Calculated properties

Compound	Space group	Case	Theory	Lowest of the three local vibrational mode energies of B (host atoms fixed) [meV]	B LVM energy (middle of 3 modes, fixed host) [meV]	Highest vibrational mode energy ħω of B (host atoms fixed) [meV]
WC	P-6m2, hexagonal	bound B–vacancy pair, with the vacancy on the C site,, B with 6 W and 2 C neighbors	r²SCAN	83	83	93